Calculated properties

1. HfNb3Ag4Ge8 [I4mm]: HSE06 (remark: doubtful: it includes the strain energy of another functional's geometry) energy of mixing from HfAgGe2 and NbAgGe2 in the P4/nmm structure 0.490 meV/atom